We ran ωB97M-V//ωB97X-D3(BJ) on gaseous SiH(OMe) (name: hydrido(methoxo)silicon) (remark: not checked against measurements) and found that its vertical ionization energy is 8.98 eV, its adiabatic IP is 8.43 eV, its vertical EA is 0.08 eV, its adiabatic electron affinity EA_ad is 0.27 eV and its vertical detachment energy (VDE) of the anion is 0.41 eV.
When gaseous IrCl3(NH2) (name: amidotrichloroiridium) is calculated with PBE0-D3(BJ)//ωB97X-D3(BJ) (remark: not checked against measurements), the vertical ionization energy is 9.50 eV, the adiabatic IP is 8.91 eV and the vertical EA is 3.25 eV.
We ran B2GP-PLYP-D3(BJ)//ωB97X-D3(BJ) on gaseous HOCH2CH2OH (name: ethylene glycol) and found that its vertical ionization energy is 10.66 eV and its adiabatic IP is 9.54 eV.
When gaseous Ge(NHMe)4 (name: tetrakis(methylamino)germane) is calculated with PBE0-D3(BJ)//ωB97X-D3(BJ) (remark: not checked against measurements), the vertical ionization energy is 7.76 eV and the adiabatic IP is 7.49 eV.
When gaseous SnClBr3 (name: tribromochlorotin) is calculated with r2SCAN-D4//ωB97X-D3(BJ) (remark: not checked against measurements), the vertical ionization energy is 10.33 eV, the adiabatic IP is 10.19 eV, the vertical EA is 1.63 eV, the adiabatic electron affinity EA_ad is 2.72 eV and the vertical detachment energy (VDE) of the anion is 3.52 eV.
When gaseous CHCl=CHCl (name: (Z)-1,2-dichloroethylene) is calculated with r2SCAN-D4//ωB97X-D3(BJ) (remark: this method's mean absolute error is over its lab check's limit), the vertical ionization energy is 9.47 eV.
We ran PBE0-D3(BJ)//ωB97X-D3(BJ) on gaseous TiCl3(NH3) (name: amminetrichlorotitanium) (remark: not checked against measurements) and found that its vertical ionization energy is 7.77 eV, its adiabatic IP is 7.38 eV, its vertical EA is 0.84 eV, its adiabatic electron affinity EA_ad is 1.38 eV and its vertical detachment energy (VDE) of the anion is 1.92 eV.
We ran ωB97M-V//ωB97X-D3(BJ) on gaseous Ni(MeCp)2 (name: bis(methylcyclopentadienyl)nickel) and found that its vertical ionization energy is 6.63 eV and its adiabatic IP is 6.29 eV.
We ran B2GP-PLYP-D3(BJ)//ωB97X-D3(BJ) on gaseous HfCl2(OH) (name: dichloro(hydroxo)hafnium) (remark: not checked against measurements) and found that its vertical ionization energy is 7.58 eV, its adiabatic IP is 7.34 eV, its vertical EA is 0.96 eV, its adiabatic electron affinity EA_ad is 1.06 eV and its vertical detachment energy (VDE) of the anion is 1.36 eV.
We ran PBE0-D3(BJ)//ωB97X-D3(BJ) on gaseous InMe2(PH3) (name: dimethyl(phosphine)indium) (remark: not checked against measurements) and found that its vertical ionization energy is 6.12 eV, its adiabatic IP is 5.23 eV, its vertical EA is 0.51 eV, its adiabatic EA (anion relaxes to weakly associated fragments) is 1.02 eV and its vertical detachment energy of the anion (weakly bound fragments) is 1.47 eV.
We ran B2GP-PLYP-D3(BJ)//ωB97X-D3(BJ) on gaseous Cu(hfac)(vtms) (name: (hexafluoroacetylacetonato)(vinyltrimethylsilane)copper) (remark: not checked against measurements; the double hybrid and the other functionals disagree) and found that its vertical ionization energy is 9.85 eV and its adiabatic IP is 9.06 eV.
We ran B2GP-PLYP-D3(BJ)//ωB97X-D3(BJ) on gaseous SbOCl3 (name: trichlorooxoantimony) (remark: not checked against measurements) and found that its vertical ionization energy is 10.97 eV, its adiabatic IP is 10.31 eV, its vertical EA is 1.79 eV, its adiabatic electron affinity EA_ad is 3.04 eV and its vertical detachment energy (VDE) of the anion is 4.13 eV.